We ran MS2 on hexagonal Ge2 Nb1 Ni3 in P6<sub>3</sub>/mmc and found that its density of states within about 0.4 eV of the Fermi energy is 0.611 states/eV per atom.
When monoclinic As1 Bi1 P4 Y6 in C2/m (+1.6% uniaxial strain along [001]) is calculated with LDA (VWN), the density of states within about 0.4 eV of the Fermi energy is 0.159 states/eV per atom.
We ran GGA-PBEsol on orthorhombic Ge1 La4 P1 Te2 in Imma (Imma order with 46% unlike pairs) and found that its density of states within about 0.4 eV of the Fermi energy is 0.351 states/eV per atom and its energy difference ΔE with respect to the P2/m ordered configuration is 1.694 meV per atom.
When rhombohedral O8 Sb1 Ti3 Zn2 in R-3m (+2% biaxial strain in the (10-10) plane) is calculated with optB88-vdW, the density of states within about 0.4 eV of the Fermi energy is 0.372 states/eV per atom.